Within PBEsol ΔSCF on r²SCAN+rVV10 geometries, a surface Hf atom (bonded to 6 O, and to I of the adsorbate; 1.5 Å below the adsorbate-free surface's top heavy atom) beside reacted HI (split into I (on Hf) and H (on O)) on hydroxylated monoclinic HfO2(-111), with 2.3 terminal OH and 2.3 bridging OH per nm² (coverage 0.76 per nm²) (remark: its lab check passed, but had no case like this; other products may be lower; less sure for a transition metal in a compound) is found to have a binding energy offset of the hafnium 4f7/2 photoemission peak from the substrate's own peak of 0.02 eV.